Simulation summary

* ReO3-type tungsten trioxide, point defect V<sub>W</sub><sup>0</sup>, 32-atom cell, W-rich: PBEsol (remark: doubtful: it includes the strain energy of another functional's geometry) formation energy 18.05 eV
* Ti<sub>2</sub>HfCN<sub>2</sub> in I4mm, point defect V<sub>Hf</sub><sup>0</sup>, 30-atom cell, from the pure elements: PBEsol formation energy 4.72 eV
* Hf2ZrS6, neutral S vacancy (next to 2 Hf and 1 Zr) in a sheet, 27-atom cell, from the pure elements: PET-OMat-S (machine-learned potential) formation energy 3.11 eV
* WZ indium phosphide, point defect P<sub>i</sub><sup>0</sup>, 36-atom cell, P-rich: LDA (remark: doubtful: it includes the strain energy of another functional's geometry) formation energy 2.56 eV
* Si<sub>2</sub>CGe in P3m1, point defect V<sub>Si</sub><sup>0</sup> (next to 4 Ge), 32-atom cell, from the pure elements: LDA (remark: doubtful: it includes the strain energy of another functional's geometry) formation energy -0.90 eV
* lithium aluminide in R-3m, point defect V<sub>Li</sub><sup>0</sup>, under +2% of biaxial strain in the (111) plane, 32-atom cell, Li-rich: PBEsol formation energy 0.50 eV
* cubic potassium hexafluorosilicate, point defect V<sub>F</sub><sup>0</sup>, 36-atom cell, from the pure elements: PBE+D3(BJ) (remark: doubtful: it includes the strain energy of another functional's geometry) formation energy 6.22 eV
* ZrMoN<sub>2</sub> in P-6m2, point defect V<sub>N</sub><sup>0</sup>, 36-atom cell, from the pure elements: PBEsol formation energy 3.16 eV
* fluorite-type lanthanum dihydride in Fm-3m, point defect V<sub>H</sub><sup>0</sup>, 48-atom cell, H-rich: PET-OMat-S (machine-learned potential) formation energy 1.30 eV
* potassium perrhenate in C2/c, point defect H<sub>i</sub><sup>0</sup>, 24-atom cell, from the pure elements: r2SCAN (remark: doubtful: it includes the strain energy of another functional's geometry) formation energy 0.95 eV
* TaW<sub>2</sub>MoS<sub>8</sub> in P3m1, point defect Ta<sub>i</sub><sup>0</sup>, 36-atom cell, from the pure elements: PET-OMat-S (machine-learned potential) (remark: doubtful: it includes the strain energy of another functional's geometry) formation energy 2.25 eV
* M'-yttrium tantalate in P2/c, point defect V<sub>Y</sub><sup>0</sup>, 24-atom cell, from the pure elements: r2SCAN formation energy 15.55 eV
* K<sub>3</sub>TaSb<sub>2</sub>O<sub>9</sub> in P-3m1, point defect V<sub>O</sub><sup>0</sup> (next to 1 Sb and 1 Ta), 30-atom cell, from the pure elements: MACE-MPA-0 (machine-learned potential) formation energy 3.03 eV
* Li<sub>3</sub>AlGa<sub>2</sub>S<sub>3</sub>Se<sub>3</sub> in Cm, point defect Al<sub>i</sub><sup>0</sup>, 36-atom cell, from the pure elements: r2SCAN+rVV10 (remark: doubtful: this method may have relaxed the cell to another structure than the given one) formation energy 1.31 eV
* InGaAlAs<sub>3</sub> in Imm2, point defect Ga<sub>In</sub><sup>0</sup>, 30-atom cell, from the pure elements: LDA (remark: doubtful: it includes the strain energy of another functional's geometry) formation energy 0.02 eV
* Al<sub>7</sub>Mo in Pm-3, point defect H<sub>i</sub><sup>0</sup>, 32-atom cell, from the pure elements: PBE (remark: doubtful: it includes the strain energy of another functional's geometry) formation energy -0.02 eV
* Hf3TiO8 in P-43m, neutral Hf vacancy, 24-atom cell, from the pure elements: MACE-MPA-0 (machine-learned potential) formation energy 16.21 eV
* germanium diselenide, point defect Se<sub>Ge</sub><sup>0</sup> in a sheet, 36-atom cell, Ge-rich: PBE formation energy 0.95 eV
* Mn<sub>2</sub>PtNi<sub>5</sub> in P4/mmm, point defect V<sub>Pt</sub><sup>0</sup>, 32-atom cell, from the pure elements: r2SCAN+rVV10 (remark: doubtful: it includes the strain energy of another functional's geometry) formation energy 2.63 eV
* AgCuI2 in P3m1, neutral Cu-on-Ag antisite, 36-atom cell, from the pure elements: PBE (remark: doubtful: it includes the strain energy of another functional's geometry) formation energy -0.03 eV
* WMoS<sub>4</sub> in Pm, point defect V<sub>S</sub><sup>0</sup> (site 2 of 4), 36-atom cell, from the pure elements: r2SCAN+D3(BJ) formation energy 3.35 eV
* WMoS3Se in P3m1, neutral Mo-on-W antisite, 24-atom cell, from the pure elements: PBE+D3(BJ) formation energy -0.20 eV
* HfTiCo2Sb2 in R3m, neutral Co vacancy (next to 1 Hf, 4 Sb and 3 Ti), 24-atom supercell, referenced to the pure elements: PBEsol formation energy 2.36 eV
* lanthanum copper oxysulfide in P4/nmm, point defect V<sub>La</sub><sup>0</sup>, under +1% of biaxial strain in the (001) plane, 32-atom cell, from the pure elements: PBEsol formation energy 9.33 eV